When an iodine-for-tellurium substitution (I_Te) (site 3 of 4) in Cd2ZnSeTe2 (space group P3m1) (1 in 16) is calculated with AM05, the theoretical widest gap in the density of states around EF is 0.372 eV and the theoretical energy gap between occupied and unoccupied states is 0.000 eV.